Simulation summary

Compound, System, Functional, Remark, Result
amorphous Ga2O3, "random O atom, defect-free", r2SCAN with half a core hole, such values missed their lab check; a learned potential made the glass, "centroid of the O K-edge X-ray absorption spectrum between 528 and 548 eV, broadened by 1 eV, aligned to the experimental peak of ZnO and averaged over 32 sites 539.45 eV; normalized first moment of the O K-edge XAS over 528–548 eV (1 eV broadening, energy axis aligned to the experimental ZnO peak, lowest of 32 sites) 538.86 eV; O K-edge absorption centroid (528–548 eV, 1 eV broadening, calibrated to the measured ZnO peak, maximum over 32 sites) 539.87 eV; 1-standard-deviation spread in the center of gravity of the O K-edge absorption spectrum over 32 sites 0.21 eV; centroid of the O K-edge X-ray absorption spectrum between 528 and 548 eV, broadened by 1 eV, aligned to the experimental peak of ZnO and averaged over the 28 sites where O is coordinated by 3 Ga 539.46 eV; centroid of the O K-edge X-ray absorption spectrum between 528 and 548 eV, broadened by 1 eV, aligned to the experimental peak of ZnO and averaged over the 4 sites where O is coordinated by 4 Ga 539.38 eV"
a-In–Ga–Zn–O with cation ratio In:Ga:Zn = 2:2:1, "random O atom, defect-free", r2SCAN with half a core hole, such values missed their lab check; a learned potential made the glass, "spectral centroid E_c of the O K-edge absorption over 528–548 eV at 1 eV broadening, calibrated using the measured ZnO peak and averaged over the 7 sites with 2 In + 1 Ga coordination 538.51 eV; spectral centroid E_c of the O K-edge absorption over 528–548 eV at 1 eV broadening, calibrated using the measured ZnO peak and averaged over the 3 sites with 3 In + 1 Zn coordination 538.69 eV; spectral centroid E_c of the O K-edge absorption over 528–548 eV at 1 eV broadening, calibrated using the measured ZnO peak and averaged over the 4 sites with 1 In + 2 Ga coordination 538.89 eV; E_centroid (O K-edge XAS, 528–548 eV, 1 eV broadening, calibrated to expt. ZnO peak, avg. of the 6 sites bonded to 1 In + 1 Ga + 1 Zn) 538.76 eV"
a-InGaO (In:Ga = 3:1), O atom (of those within 4 Å) whose 1s level changes most at an O vacancy (charge 0), r2SCAN with half a core hole, such values missed their lab check; a learned potential made the glass; some sites may ionize in a larger cell; some sites aren't minima in HSE06; some sites include a lasting rearrangement of the glass, "centroid of the O K-edge X-ray absorption spectrum between 528 and 548 eV, broadened by 1 eV, aligned to the experimental peak of ZnO and averaged over 14 sites 538.47 eV; normalized first moment of the O K-edge XAS over 528–548 eV (1 eV broadening, energy axis aligned to the experimental ZnO peak, lowest of 14 sites) 537.65 eV; O K-edge absorption centroid (528–548 eV, 1 eV broadening, calibrated to the measured ZnO peak, maximum over 14 sites) 539.35 eV; 1-standard-deviation spread in the center of gravity of the O K-edge absorption spectrum over 14 sites 0.54 eV; spectral centroid E_c of the O K-edge absorption over 528–548 eV at 1 eV broadening, calibrated using the measured ZnO peak and averaged over the 5 sites with 2 In + 1 Ga coordination 538.70 eV; centroid of the O K-edge X-ray absorption spectrum between 528 and 548 eV, broadened by 1 eV, aligned to the experimental peak of ZnO and averaged over the 4 sites where O is coordinated by 3 In 538.15 eV"
a-In–Ga–Zn–O with cation ratio In:Ga:Zn = 5:1:3, O atom (of those within 4 Å) whose 1s level changes most at an O vacancy (charge 0), LAK with a full core hole on r2SCAN geometries, such values missed their lab check; a learned potential made the glass; some sites may ionize in a larger cell; some sites aren't minima in HSE06, "O K-edge absorption centroid (528–548 eV, 1 eV broadening, calibrated to the measured ZnO peak, maximum over 15 sites) 538.82 eV; 1-standard-deviation spread in the center of gravity of the O K-edge absorption spectrum over 15 sites 0.27 eV; mean change in the oxygen K-edge X-ray absorption onset energy of the same atom on introducing the defect (15 sites) -0.33 eV; shift of the O K-edge absorption threshold with respect to the same atom in the absence of the defect, minimum across 15 sites -1.10 eV; defect-induced shift of the O K-edge XAS onset for the same atom (highest of 15 sites) 0.14 eV; spread (1 s.d.) of the X-ray absorption onset shift at the oxygen K edge among 15 sites 0.31 eV"